Computed values

Q: What does r²SCAN+rVV10 give for La₅Fe₂B₆ [R3̄m]?
A: The enthalpy of formation is -0.3 eV atom⁻¹.

Task: estimate the r²SCAN result for NaLi₂Ag₂ [P4/mmm].
Answer: RMS Fermi velocity vF,rms 9.51 10⁵ m/s, plasma energy along the a direction 4.76 eV, Drude plasma frequency for E ∥ b 4.76 eV and plasma frequency along the c axis 7.47 eV

Q: What does optB86b-vdW give for AgOCN [P2₁/m]?
A: The mass density is 4.15 g cm⁻³ and the energy relative to competing phases is 265 meV/atom.
As measured, it has a density of 4 g/cm³ (293 K).

Task: estimate the DD-r²SCANH result for AlSiS [R3̄m].
Answer: DD-r2SCANH minimum direct gap minus fundamental gap 0.70 eV

Task: estimate the r²SCAN result for Nb8Fe [Fmmm].
Answer: volume per atom 17 Å^3/atom

Task: estimate the r²SCAN result for a (3 3 2) slab of CuAl2-type Ta₂Ni (no spin).
Answer: surface energy γ 2.9 J/m^2

Task: estimate the r²SCAN+D4 result for Nb2AsS10 [P21212] (orbitals: As Nb S).
Answer: computed isolated monolayer bandgap 1.47 eV

Task: estimate the r²SCAN result for Gd₂In₅ [Cmmm].
Answer: total magnetic moment per atom 0.0 μB/atom